(11-20)-oriented Y2NO surface [R-3m], thickness t = 10.2 Å / hybrid DFT (HSE06) (remark: doubtful: it includes the strain energy of another functional's geometry) / surface energy 1.9 J/m2
V5Sb4 [I4/m], (110) surface, 20.7 Å film / optPBE-vdW / density of states within about 0.2 eV of the Fermi level 0.742 states/eV per atom
Pb4SnSSe4 [R3m], (11-20) surface, 6.4 Å film / DFT (r2SCAN) / ionization energy 4.6 eV
ordered BiSbSe0.5Te2.5 [Cm], S-for-Te substitution (S(Te)) (site 3 of 5), 1 out of 15 / rev-vdW-DF2 / lattice constant a 7.462 Å / lattice constant b 4.312 Å / lattice constant c 20.27 Å / mean distance from the doped site to its 3 nearest neighbours 2.775 Å / change in volume per atom -1.115 %
Ga4Al3P7 [I-4m2], O-for-P substitution (O(P)) (site 3 of 4), 7.14% O doping / DFT (r2SCAN) / lattice constant a 3.837 Å / lattice constant c 37.85 Å
copper indium disulfide (CuInS2) [Pnma], (100) face, thickness t = 6.4 Å / hybrid DFT (HSE06) / surface energy 0.2 J/m2
Zr3PdPt3As4 [Cm] / hybrid DFT (HSE06) / density 9.343 g/cm³ / mean distance to the nearest neighbour 2.609 Å / lattice constant a 8.650 Å / lattice constant b 8.661 Å / lattice constant c 7.372 Å / β of the conventional cell 125.5 °
Nb2Mo2CN3 [P2/m], O-for-N substitution (O(N)) (site 2 of 3), 1 out of 12 / DFT (r2SCAN) / density of states within about 0.4 eV of the Fermi level 0.306 states/eV per atom
ZrIn6 [Fm-3m], neutral In vacancy (V(In)), supercell size: 28 atoms, chemical potential limit: In-rich / PET-OMAD-S (machine-learned potential) / defect formation energy 0.6 eV
Ba2SnPbRh2Ge4 [Amm2] / DFT (r2SCAN) / volume 23 Å³/atom
ZrSn2S5Se [Cm] / TASK (remark: doubtful) / mean electron mass 1.00 m_e
(110)-oriented RuFeRhGa surface [F-43m], thickness t = 4.2 Å / DFT (r2SCAN) (remark: doubtful) / surface energy 2.2 J/m2
Al5P4Sb [Cm], neutral P vacancy (site 3 of 4), 50-atom cell / DFT (r2SCAN) (remark: doubtful: two programs disagree under PBEsol) / net spin moment of the cell 1 μB
KMnTe2 [I-4m2], (100) surface, 6.4 Å film / DFT (r2SCAN) / work function 4.2 eV
CaGeP2O8 [C2/c], Bi substituting for Ge, 1 in 4 / DFT (r2SCAN) / substitution energy 3.6 eV
TiNi4Cu [F-43m], neutral Cu vacancy (V(Cu)), supercell of 24 atoms / DFT (r2SCAN) / mean outward shift of the defect site's first shell of neighbours 0.000 Å / largest shift of a host atom 0.028 Å
Nb7B6S [P-1], long dopant–dopant distance / hybrid DFT (HSE06) / density of states within about 0.4 eV of the Fermi level 0.313 states/eV per atom
γ-Nb4N3 [I4/mmm], C substituting for N (site 2 of 2), 1 in 15 / hybrid DFT (HSE06) / density of states within about 0.4 eV of the Fermi level 0.330 states/eV per atom
Y2Au2Si3 [P21/m], neutral Si vacancy (3-fold site), 28-atom cell, from the pure elements / r2SCAN+SOC (remark: doubtful: it includes the strain energy of another functional's geometry) / defect formation energy 1.2 eV
(110)-oriented TiTaIn2 surface [P4/mmm], thickness t = 4.1 Å / PBEsol+DMFT / calculated band gap 0.0 eV
LaZrCu [Cmcm] / vdW-DF / density of states within about 0.2 eV of the Fermi level 1.015 states/eV per atom
CaPd4Sn2 [I4/mcm] / DFT (r2SCAN) / energy of formation -0.7 eV/atom
tetragonal sodium aluminium hydride, neutral Na vacancy (V(Na)), 60-atom host supercell, chemical potentials taken from the elemental phases / hybrid DFT (HSE06) (remark: doubtful: it includes the strain energy of another functional's geometry) / defect formation energy 4.7 eV
MgCr5Se8 [F-43m] / optB88-vdW / net moment 1.1 μB/atom